Simulation summary

formula & case & functional & remark & result \\
\hline
amorphous mixed oxide of indium, gallium and zinc in the atomic proportions 1:3:2 & O atom (bonded to 2 Ga and 2 Zn; 3.55 Å from the defect) at an O vacancy holding one H (charge -1; as H on metal; the missing O was bonded to 2 In and 1 Ga; nearest metals Ga at 1.8 Å, In at 1.8 Å, In at 2.0 Å, Ga at 3.2 Å and Ga at 3.2 Å) & r2SCAN meta-GGA & not checked against measurements; a learned potential made the glass; it may ionize in a larger cell; metals trap two of the electrons, and in HSE06 such forms are almost never as stable as charge +1; without the cell's charged background, about 0.2 eV higher per unit of positive charge; with the core hole its sign may differ & O 1s binding energy shift without final-state effects, relative to the O average in the defect-free film 0.52 eV; initial-state ΔBE(O 1s) vs. the same atom without the defect -0.16 eV \\
a-GaZnO (Ga:Zn = 1:5) & O atom (bonded to 4 Zn; 2.97 Å from the defect) at interstitial H (charge +1; as a hydroxyl; nearest metals Zn at 2.4 Å, Zn at 2.6 Å, Zn at 2.6 Å, Zn at 3.0 Å and Ga at 3.0 Å) & r2SCAN meta-GGA & not checked against measurements; a learned potential made the glass; without the cell's charged background, about 0.2 eV higher per unit of positive charge; with the core hole its sign may differ & O 1s binding energy shift without final-state effects, relative to the O average in the defect-free film 0.41 eV; initial-state ΔBE(O 1s) vs. the same atom without the defect 0.24 eV \\
low-density a-InGaZnO$_4$ (ρ = 5.24 g/cm³) & O atom (bonded to 1 In, 1 Ga and 1 Zn; to 2 In, 1 Ga and 1 Zn without the defect; 3.65 Å from the defect) at an O vacancy holding two H (charge 0; as two H on metals; the missing O was bonded to 2 Ga and 1 Zn; nearest metals Ga at 1.9 Å, Zn at 2.1 Å, Ga at 2.2 Å, In at 3.4 Å and Ga at 3.7 Å) & r2SCAN meta-GGA & not checked against measurements; a learned potential made the glass; with the core hole its sign may differ & O 1s binding energy shift without final-state effects, relative to the O average in the defect-free film 0.35 eV; initial-state ΔBE(O 1s) vs. the same atom without the defect -0.08 eV \\
amorphous mixed oxide of indium, gallium and zinc in the atomic proportions 1:1:2 & O atom (bonded to 2 In and 1 Zn; 3.26 Å from the defect) at interstitial H (charge -1; as a hydroxyl; nearest metals In at 2.5 Å, In at 2.6 Å, Zn at 2.6 Å, Zn at 2.8 Å and In at 2.9 Å) & r2SCAN meta-GGA & not checked against measurements; a learned potential made the glass; metals trap two of the electrons, and in HSE06 such forms are almost never as stable as charge +1; without the cell's charged background, about 0.2 eV higher per unit of positive charge; with the core hole its sign may differ & O 1s binding energy shift without final-state effects, relative to the O average in the defect-free film -0.63 eV; initial-state ΔBE(O 1s) vs. the same atom without the defect -0.23 eV \\
amorphous mixed oxide of indium, gallium and zinc in the atomic proportions 5:1:6 & O atom (bonded to 1 In, 1 Ga and 2 Zn; 2.72 Å from the defect) at interstitial H (charge +1; as a hydroxyl; nearest metals Zn at 2.2 Å, Zn at 2.3 Å, Zn at 2.4 Å, In at 2.8 Å and In at 2.9 Å) & r2SCAN meta-GGA & not checked against measurements; a learned potential made the glass; without the cell's charged background, about 0.2 eV higher per unit of positive charge; with the core hole its sign may differ & O 1s binding energy shift without final-state effects, relative to the O average in the defect-free film 0.77 eV; initial-state ΔBE(O 1s) vs. the same atom without the defect 0.57 eV \\
amorphous HfO$_2$ capped with amorphous La$_2$O$_3$ & model's only O atom bonded to four Hf and one La in the amorphous HfO2 in a stack & PBEsol on HSE06 geometries & atoms' shifts narrowly missed their lab check; one small model of the interface; includes this model's interface dipole & initial-state XPS shift of the O 1s line relative to its mean position within the amorphous La$_2$O$_3$ 1.46 eV \\
amorphous InGa$_3$Zn$_2$O$_8$ capped with amorphous Al$_2$O$_3$ & model's only O atom bonded to one Al and one Ga in the amorphous InGa3Zn2O8 in a stack & PBEsol on HSE06 geometries & atoms' shifts narrowly missed their lab check; one small model of the interface & initial-state XPS shift of the O 1s line relative to its mean position within the amorphous InGa$_3$Zn$_2$O$_8$ -1.07 eV \\
amorphous mixed oxide of indium, gallium and zinc in the atomic proportions 2:1:1 & O atom (bonded to 2 In and 1 Ga; 2.97 Å from the defect) at interstitial H (charge -1; as H on metal; nearest metals Ga at 1.6 Å, In at 2.1 Å, Ga at 2.9 Å, Ga at 3.3 Å and Ga at 3.7 Å) & r2SCAN meta-GGA & not checked against measurements; a learned potential made the glass; usually not the lowest form at this charge; includes a lasting rearrangement of the glass; without the cell's charged background, about 0.2 eV higher per unit of positive charge; with the core hole its sign may differ & O 1s binding energy shift without final-state effects, relative to the O average in the defect-free film -0.50 eV; initial-state ΔBE(O 1s) vs. the same atom without the defect -0.32 eV \\
amorphous mixed oxide of indium, gallium and zinc in the atomic proportions 4:2:3 & O vacancy (charge +2) & r2SCAN meta-GGA & not checked against measurements; a learned potential made the glass; without the cell's charged background, about 0.2 eV higher per unit of positive charge; with the core hole its sign may differ; some sites aren't minima in HSE06; some sites include a lasting rearrangement of the glass & mean of 21 per-site averages of the initial-state O 1s XPS binding energy shift for oxygen within 4 Å of the defect, with respect to the same atoms in its absence 0.19 eV; initial-state O 1s ⟨E$_B$(with defect) − E$_B$(without defect)⟩ over the same O atoms within 4 Å of the defect (minimum of 21 sites) -0.04 eV; highest of 21 per-site averages of the initial-state O 1s XPS binding energy shift for oxygen within 4 Å of the defect, with respect to the same atoms in its absence 0.37 eV \\
amorphous mixed oxide of indium, gallium and zinc in the atomic proportions 4:1:1 & O atom (bonded to 3 In and 1 Ga; to 2 In and 1 Ga without the defect; 3.67 Å from the defect) at an O vacancy (charge +2; the missing O was bonded to 2 In and 1 Ga; nearest metals In at 2.1 Å, In at 2.2 Å, Ga at 2.2 Å, In at 3.2 Å and In at 3.9 Å) & r2SCAN meta-GGA & not checked against measurements; a learned potential made the glass; without the cell's charged background, about 0.2 eV higher per unit of positive charge; with the core hole its sign may differ & O 1s binding energy shift without final-state effects, relative to the O average in the defect-free film 0.26 eV; initial-state ΔBE(O 1s) vs. the same atom without the defect 0.12 eV \\
amorphous mixed oxide of indium, gallium and zinc in the atomic proportions 3:1:2 & O atom (bonded to 3 In and 1 Zn; 2.91 Å from the defect) at an O vacancy (charge 0; the missing O was bonded to 1 In, 1 Ga and 2 Zn; nearest metals Ga at 1.7 Å, In at 1.9 Å, Zn at 2.4 Å, Zn at 2.9 Å and Zn at 2.9 Å) & r2SCAN meta-GGA & not checked against measurements; a learned potential made the glass; includes a lasting rearrangement of the glass; with the core hole its sign may differ & O 1s binding energy shift without final-state effects, relative to the O average in the defect-free film -0.40 eV; initial-state ΔBE(O 1s) vs. the same atom without the defect -0.36 eV \\
a-InGaO (In:Ga = 3:1) & O atom (bonded to 4 In; 3.41 Å from the defect) at interstitial H (charge -1; as H on metal; nearest metals In at 1.9 Å, In at 2.0 Å, Ga at 3.0 Å, In at 3.1 Å and In at 3.4 Å) & r2SCAN meta-GGA & not checked against measurements; a learned potential made the glass; usually not the lowest form at this charge; includes a lasting rearrangement of the glass; without the cell's charged background, about 0.2 eV higher per unit of positive charge; with the core hole its sign may differ & O 1s binding energy shift without final-state effects, relative to the O average in the defect-free film 0.10 eV; initial-state ΔBE(O 1s) vs. the same atom without the defect 0.26 eV \\
amorphous Ga2O3 & O atom (bonded to 4 Ga; 2.41 Å from the defect) at interstitial H (charge +1; as a hydroxyl; nearest metals Ga at 2.3 Å, Ga at 2.4 Å, Ga at 2.5 Å, Ga at 2.7 Å and Ga at 3.1 Å) & r2SCAN meta-GGA & not checked against measurements; a learned potential made the glass; without the cell's charged background, about 0.2 eV higher per unit of positive charge; with the core hole its sign may differ & O 1s binding energy shift without final-state effects, relative to the O average in the defect-free film 0.55 eV; initial-state ΔBE(O 1s) vs. the same atom without the defect 0.25 eV \\
a-GaZnO (Ga:Zn = 2:1) & O atom (neighbours Ga at 1.86 Å (which has 4 O), Ga at 1.95 Å (5 O), Ga at 1.99 Å (3 O); 2.07 Å from the defect) at an O vacancy holding two H (charge 0; as two H on metals; the missing O was bonded to 3 Ga; nearest metals Ga at 1.6 Å, Ga at 2.2 Å, Ga at 3.1 Å, Zn at 3.2 Å and Ga at 3.3 Å) & r2SCAN meta-GGA & not checked against measurements; a learned potential made the glass; with the core hole its sign may differ & O 1s binding energy shift without final-state effects, relative to the O average in the defect-free film 0.57 eV; initial-state ΔBE(O 1s) vs. the same atom without the defect 0.70 eV \\
amorphous mixed oxide of indium, gallium and zinc in the atomic proportions 1:1:4 & O atom (bonded to 1 In, 1 Ga and 1 Zn; 3.44 Å from the defect) at an O vacancy holding one H (charge +1; as H on metal; the missing O was bonded to 1 Ga and 3 Zn; nearest metals Ga at 1.7 Å, Zn at 1.9 Å, Zn at 2.5 Å, Zn at 2.6 Å and Zn at 3.2 Å) & r2SCAN meta-GGA & not checked against measurements; a learned potential made the glass; includes a lasting rearrangement of the glass; without the cell's charged background, about 0.2 eV higher per unit of positive charge; with the core hole its sign may differ & O 1s binding energy shift without final-state effects, relative to the O average in the defect-free film -0.55 eV; initial-state ΔBE(O 1s) vs. the same atom without the defect -0.17 eV \\
a-InZnO (In:Zn = 1:1) & O atom (of a hydroxyl; neighbours In at 2.15 Å (which has 6 O), In at 2.24 Å (5 O), In at 2.36 Å (6 O); H at 1.065 Å; 1.06 Å from the defect) at interstitial H (charge +1; as a hydroxyl; nearest metals In at 2.6 Å, In at 2.6 Å, In at 2.7 Å, In at 2.8 Å and In at 2.8 Å) & r2SCAN meta-GGA & not checked against measurements; a learned potential made the glass; includes a lasting rearrangement of the glass; without the cell's charged background, about 0.2 eV higher per unit of positive charge; with the core hole its sign may differ & O 1s binding energy shift without final-state effects, relative to the O average in the defect-free film 0.76 eV; initial-state ΔBE(O 1s) vs. the same atom without the defect 0.42 eV \\